First-principles data

a-H₄₀Si₃₃N₁₇O₁₀ (ρ = 2.318 g/cm³) | DFT-r2SCAN (remark: a learned potential made the glass) | static dielectric constant: 6.99